DFT results

1. InY2Se (R-3m, rhombohedral): r2SCAN+rVV10 selenium 4p occupation number per atom 4.6, band center ε_4p − EF of occupied Se states -4.87 eV